| Formula | System | Functional | Remark | r(O–Zr) for the newly formed bond, product [Å] |
|---|---|---|---|---|
| (100) face of β-ZrF$_4$ | ligand transfer F* + HCOOH → HCOO* + HF, which hands HCOO to a top Zr atom (originally bonded to 6 F), 1.54 nm² supercell | r²SCAN+rVV10 | the product has a lower form | 1.92 |